Simulation summary

* Ga4GeSb2Se (#121): vdW-DF2 bulk modulus B 34 GPa
* Al4CoRh2Ru (#166): GGA-PBEsol bulk modulus B 210 GPa
* gallium antimonate (#30): r²SCAN bulk modulus B 216 GPa
* Al3As3Ga4P4 (#44): r²SCAN bulk modulus B 82 GPa
* ZrZnInAl (Pmmm): r²SCAN bulk modulus B 104 GPa
* O12Pd2SeSr2Te (#5): MACE-MPA-0 (machine-learned potential) bulk modulus B 89 GPa
* Br6GeK2 (#87): GGA-PBEsol bulk modulus B 14 GPa
* Ba2InO3Br (P4/nmm): r²SCAN bulk modulus B 57 GPa